Calculated properties

[LAK ΔSCF on r2SCAN geometries] a-InGaZnO₄, Ga atom (with a share of the trapped electrons; neighbours O at 1.85, 1.86 and 1.93 Å; nearest metal Zn at 2.50 Å; 2.21 Å from the defect) at interstitial H (charge -1; as a hydroxyl; nearest metals Ga at 2.2 Å, Zn at 2.3 Å, Ga at 2.7 Å, Ga at 2.7 Å and In at 3.0 Å) (remark: not checked against measurements; a learned potential made the glass; metals trap two of the electrons, and in HSE06 such forms are almost never as stable as charge +1; without the cell's charged background, about 0.2 eV higher per unit of positive charge): Ga 2p core-level binding energy shift relative to the Ga average in the defect-free film = -0.38 eV